ordered Bi<sub>2</sub>Se<sub>0.25</sub>S<sub>1.25</sub>Te<sub>1.5</sub> in Pm, no. 6 | HSE06+D3(BJ) (remark: doubtful: it includes the strain energy of another functional's geometry) | ΔE<sub>mix</sub> vs. R3m Bi<sub>4</sub>Se<sub>3</sub>Te<sub>3</sub> and R3m Bi<sub>4</sub>S<sub>3</sub>Te<sub>3</sub>: -2.022 meV per atom